Simulation summary

* TlTeF5 (space group Pnma): r²SCAN+rVV10 Tl-site Vzz 1.14 ×10²¹ V/m², Tl-site field-gradient asymmetry parameter 0.16, Te-site Vzz -36.6 ×10²¹ V/m², Te-site field-gradient asymmetry parameter 0.02
* TlNiAsO4 (space group R-3): r²SCAN+U As-site Vzz -5.95 ×10²¹ V/m², As-site field-gradient asymmetry parameter 0.00, As quadrupolar coupling constant CQ (absolute value) 44.8 MHz, highest pure quadrupole resonance frequency of arsenic 22.4 MHz
* C3H9B3Cl9N3Si3 (space group R3c): r²SCAN+rVV10 C-site Vzz -1.20 ×10²¹ V/m², C-site field-gradient asymmetry parameter 0.16, N-site Vzz 3.53 ×10²¹ V/m², N-site field-gradient asymmetry parameter 0.50, N quadrupolar coupling constant CQ (absolute value) 1.75 MHz, highest pure quadrupole resonance frequency of nitrogen 1.53 MHz
* Sr2Cu4SbAs3 (space group P-4m2): DFT-r2SCAN Sr-site Vzz 1.98 ×10²¹ V/m², Sr-site field-gradient asymmetry parameter 0.20, Sr quadrupolar coupling constant CQ (absolute value) 14.6 MHz, highest pure quadrupole resonance frequency of strontium 2.43 MHz, Sb-site Vzz -28.9 ×10²¹ V/m², Sb-site field-gradient asymmetry parameter 0.00
* LaCeMo2O8 (space group I-4): r²SCAN+U La-site Vzz -1.02 ×10²¹ V/m², La-site field-gradient asymmetry parameter 0.00, La quadrupolar coupling constant CQ (absolute value) 5.10 MHz, highest pure quadrupole resonance frequency of lanthanum 1.09 MHz
* Cs3CdBr5 (space group I4/mcm): r²SCAN+rVV10 Cd-site Vzz -1.68 ×10²¹ V/m², Cd-site field-gradient asymmetry parameter 0.00
* Ta2FeNi (space group Amm2): DFT-r2SCAN Fe-site Vzz 4.93 ×10²¹ V/m², Fe-site field-gradient asymmetry parameter 0.49, Ni-site Vzz 4.45 ×10²¹ V/m², Ni-site field-gradient asymmetry parameter 0.42, Ni quadrupolar coupling constant CQ (absolute value) 17.4 MHz, highest pure quadrupole resonance frequency of nickel 8.97 MHz
* ordered Sr0.5Ca0.5Pd (space group P4/mmm): DFT-r2SCAN Sr-site Vzz -1.46 ×10²¹ V/m², Sr-site field-gradient asymmetry parameter 0.00, Sr quadrupolar coupling constant CQ (absolute value) 10.8 MHz, highest pure quadrupole resonance frequency of strontium 1.79 MHz, Ca-site Vzz 1.12 ×10²¹ V/m², Ca-site field-gradient asymmetry parameter 0.00